Calculated properties

formula, space group, case, method, reciprocal of the direction-averaged inverse hole effective mass [m0]
cubic Sn3As4, P-43m, at 1 GPa, MS2, 0.357